Simulation summary

According to PET-MAD-S 1.6 (machine-learned potential), hexagonal Al3Rh (No. 194) has a Voigt–Reuss–Hill shear modulus of 56.61 GPa, a Young's modulus E in the Hill approximation of 148.4 GPa, an elastic stiffness constant C11 of 221.1 GPa, an elastic stiffness constant C12 of 128.8 GPa, an elastic stiffness constant C13 of 51.97 GPa and an elastic stiffness constant C33 of 270.5 GPa.
According to PET-OMAD-S (machine-learned potential), monoclinic Mg2SSe8TeZn8 (No. 5) has a Voigt–Reuss–Hill shear modulus of 23.46 GPa, a Young's modulus E in the Hill approximation of 62.01 GPa, a highest Gamma-point phonon wavenumber of the calculated cell of 329.6 cm^-1, a mixing energy relative to MgZn4Se4Te and MgZn4Se4S in the Imm2 structure of 0.679 meV/atom, a Poisson's ratio from the Hill-averaged bulk and shear moduli of 0.322 and an isotropic aggregate V_P of 4.284 km/s.
At the PET-OMat-S (machine-learned potential) level, monoclinic BiGeTe3 (No. 12) shows a Voigt–Reuss–Hill shear modulus of 14.93 GPa, a Young's modulus E in the Hill approximation of 38.26 GPa, a Poisson's ratio from the Hill-averaged bulk and shear moduli of 0.282, an isotropic aggregate V_P of 2.691 km/s, a S-wave velocity of the polycrystalline material of 1.484 km/s and a θ_D from elastic constants of 154.2 K.
According to MACE-MPA-0 (machine-learned potential), rhombohedral Ba3La4O9 (No. 146) has a Voigt–Reuss–Hill shear modulus of 29.92 GPa, a Young's modulus E in the Hill approximation of 80.31 GPa, an elastic stiffness constant C11 of 137.8 GPa, an elastic stiffness constant C12 of 74.74 GPa, an elastic stiffness constant C13 of 47.45 GPa and an elastic stiffness constant C33 of 148.8 GPa.
At the PBEsol level, hexagonal IrPTi (No. 189) shows a Voigt–Reuss–Hill shear modulus of 101.0 GPa, a Young's modulus E in the Hill approximation of 266.5 GPa, an elastic stiffness constant C11 of 416.5 GPa, an elastic stiffness constant C12 of 185.7 GPa, an elastic stiffness constant C13 of 172.3 GPa and an elastic stiffness constant C33 of 328.6 GPa.
At the PET-OMAD-S (machine-learned potential) level, monoclinic HgPb2S5Sn2 (No. 8) shows a Voigt–Reuss–Hill shear modulus of 19.78 GPa, a Young's modulus E in the Hill approximation of 50.59 GPa, a Poisson's ratio from the Hill-averaged bulk and shear moduli of 0.279, an isotropic aggregate V_P of 3.063 km/s, a S-wave velocity of the polycrystalline material of 1.695 km/s and a θ_D from elastic constants of 193.8 K.
At the MACE-MPA-0 (machine-learned potential) level, orthorhombic SiV5 (No. 65) shows a Voigt–Reuss–Hill shear modulus of 60.73 GPa, a Young's modulus E in the Hill approximation of 163.9 GPa, a Poisson's ratio from the Hill-averaged bulk and shear moduli of 0.350, an isotropic aggregate V_P of 6.590 km/s, a S-wave velocity of the polycrystalline material of 3.168 km/s and a θ_D from elastic constants of 451.7 K.
At the PBEsol level, tetragonal InIr4Sc5 (No. 123) shows a Voigt–Reuss–Hill shear modulus of 70.73 GPa, a Young's modulus E in the Hill approximation of 179.1 GPa, an elastic stiffness constant C11 of 249.7 GPa, an elastic stiffness constant C12 of 62.22 GPa, an elastic stiffness constant C13 of 83.59 GPa and an elastic stiffness constant C33 of 194.6 GPa.
According to PET-OMAD-S (machine-learned potential), orthorhombic Al3Nb2Pt3 (No. 59) has a Voigt–Reuss–Hill shear modulus of 81.51 GPa, a Young's modulus E in the Hill approximation of 212.0 GPa, a Poisson's ratio from the Hill-averaged bulk and shear moduli of 0.300, an isotropic aggregate V_P of 5.003 km/s, a S-wave velocity of the polycrystalline material of 2.672 km/s and a θ_D from elastic constants of 356.5 K.
According to PET-OMAD-S (machine-learned potential), MgPdGa (P-62m) has a Voigt–Reuss–Hill shear modulus of 37.95 GPa, a Young's modulus E in the Hill approximation of 99.90 GPa, an elastic stiffness constant C11 of 163.3 GPa, an elastic stiffness constant C12 of 82.58 GPa, an elastic stiffness constant C13 of 74.60 GPa and an elastic stiffness constant C33 of 85.90 GPa.
At the HSE06 level, monoclinic KRhS2 (No. 12) shows a Voigt–Reuss–Hill shear modulus of 40.48 GPa, a Young's modulus E in the Hill approximation of 102.5 GPa, a Poisson's ratio from the Hill-averaged bulk and shear moduli of 0.266, an isotropic aggregate V_P of 5.456 km/s, a S-wave velocity of the polycrystalline material of 3.081 km/s and a θ_D from elastic constants of 375.5 K.
At the PBEsol level, monoclinic AlKS2 (No. 15) shows a Voigt–Reuss–Hill shear modulus of 9.81 GPa, a Young's modulus E in the Hill approximation of 25.01 GPa, a Poisson's ratio from the Hill-averaged bulk and shear moduli of 0.274, an isotropic aggregate V_P of 3.899 km/s and a S-wave velocity of the polycrystalline material of 2.175 km/s.
At the PET-OMat-S (machine-learned potential) level, trigonal LiRhS2 (No. 164) shows a Voigt–Reuss–Hill shear modulus of 39.63 GPa, a Young's modulus E in the Hill approximation of 101.0 GPa, an elastic stiffness constant C11 of 163.2 GPa, an elastic stiffness constant C12 of 51.27 GPa, an elastic stiffness constant C13 of 41.26 GPa and an elastic stiffness constant C33 of 97.76 GPa.
According to optB88-vdW, BaZnS2 (P42/m) has a Voigt–Reuss–Hill shear modulus of 14.51 GPa, a Young's modulus E in the Hill approximation of 37.72 GPa, an elastic stiffness constant C11 of 47.89 GPa, an elastic stiffness constant C12 of 14.90 GPa, an elastic stiffness constant C13 of 25.50 GPa and an elastic stiffness constant C33 of 61.54 GPa.
According to SevenNet-l3i5 (machine-learned potential), K3NaAg2SbBi (Pm) has a Voigt–Reuss–Hill shear modulus of 6.70 GPa, a Young's modulus E in the Hill approximation of 17.38 GPa, a highest Gamma-point phonon wavenumber of the calculated cell of 184.0 cm^-1, a mixing energy relative to Na4Ag2SbBi and K4Ag2SbBi in the Amm2 structure of 9.214 meV/atom, a Poisson's ratio from the Hill-averaged bulk and shear moduli of 0.297 and an isotropic aggregate V_P of 2.365 km/s.
At the PBEsol level, orthorhombic H3Na2Rb (No. 71) shows a Voigt–Reuss–Hill shear modulus of 13.03 GPa, a Young's modulus E in the Hill approximation of 31.57 GPa, a Poisson's ratio from the Hill-averaged bulk and shear moduli of 0.212, an isotropic aggregate V_P of 4.131 km/s and a S-wave velocity of the polycrystalline material of 2.498 km/s.
According to PET-OMat-S (machine-learned potential), monoclinic Co2Ge4NiPt (No. 6) has a Voigt–Reuss–Hill shear modulus of 57.52 GPa, a Young's modulus E in the Hill approximation of 152.4 GPa, a highest Gamma-point phonon wavenumber of the calculated cell of 281.2 cm^-1, a mixing energy relative to PtNi3Ge4 and PtCo3Ge4 in the Pm structure of 2.748 meV/atom, a Poisson's ratio from the Hill-averaged bulk and shear moduli of 0.324 and an isotropic aggregate V_P of 4.794 km/s.
At the Stillinger-Weber (force field) level, monoclinic HgS2Zn (No. 8) shows a Voigt–Reuss–Hill shear modulus of 23.67 GPa, a Young's modulus E in the Hill approximation of 64.30 GPa, a Poisson's ratio from the Hill-averaged bulk and shear moduli of 0.359, an isotropic aggregate V_P of 4.182 km/s, a S-wave velocity of the polycrystalline material of 1.964 km/s and a θ_D from elastic constants of 233.7 K.
According to PET-OMAD-S (machine-learned potential), Sr2ScAgTe4 (P2/m) has a Voigt–Reuss–Hill shear modulus of 21.06 GPa, a Young's modulus E in the Hill approximation of 54.56 GPa, a highest Gamma-point phonon wavenumber of the calculated cell of 209.0 cm^-1, a Poisson's ratio from the Hill-averaged bulk and shear moduli of 0.295, an isotropic aggregate V_P of 3.553 km/s and a S-wave velocity of the polycrystalline material of 1.915 km/s.
At the PBEsol level, Cs2NaLiSe2 (P-4m2) shows a Voigt–Reuss–Hill shear modulus of 10.38 GPa, a Young's modulus E in the Hill approximation of 26.68 GPa, an elastic stiffness constant C11 of 36.13 GPa, an elastic stiffness constant C12 of 11.33 GPa, an elastic stiffness constant C13 of 15.31 GPa and an elastic stiffness constant C33 of 29.86 GPa.
At the PET-OMAD-S (machine-learned potential) level, triclinic AgP3SiSn (No. 1) shows a Voigt–Reuss–Hill shear modulus of 31.89 GPa, a Young's modulus E in the Hill approximation of 84.07 GPa, a Poisson's ratio from the Hill-averaged bulk and shear moduli of 0.318, an isotropic aggregate V_P of 5.174 km/s, a S-wave velocity of the polycrystalline material of 2.671 km/s and a θ_D from elastic constants of 320.1 K.
According to PET-OMat-S (machine-learned potential), monoclinic B2Pt5 (No. 15) has a Voigt–Reuss–Hill shear modulus of 35.81 GPa, a Young's modulus E in the Hill approximation of 102.0 GPa, a Poisson's ratio from the Hill-averaged bulk and shear moduli of 0.424, an isotropic aggregate V_P of 3.961 km/s, a S-wave velocity of the polycrystalline material of 1.438 km/s and a θ_D from elastic constants of 203.4 K.
According to EAM (force field), W3TaMo2Al2 (Pmm2) has a Voigt–Reuss–Hill shear modulus of 103.6 GPa, a Young's modulus E in the Hill approximation of 272.6 GPa, a highest Gamma-point phonon wavenumber of the calculated cell of 314.4 cm^-1, a mixing energy relative to W3Mo3Al2 and W3Ta3Al2 in the Pmm2 structure of -11.64 meV/atom, a Poisson's ratio from the Hill-averaged bulk and shear moduli of 0.316 and an isotropic aggregate V_P of 5.657 km/s.
At the EAM (force field) level, Fe2Co2PtNi (P-3m1) shows a Voigt–Reuss–Hill shear modulus of 67.44 GPa, a Young's modulus E in the Hill approximation of 183.1 GPa, an elastic stiffness constant C11 of 353.4 GPa, an elastic stiffness constant C12 of 163.5 GPa, an elastic stiffness constant C13 of 128.3 GPa and an elastic stiffness constant C33 of 386.0 GPa.